With r2SCAN+rVV10, we obtain for W(NtBu)2(NMe2)2 adsorbed on a free sheet of graphene (molecular adsorbate, areal density 0.77 nm⁻²) a shortest nonbonded H···C distance between adsorbate H and surface C of 2.74 Å.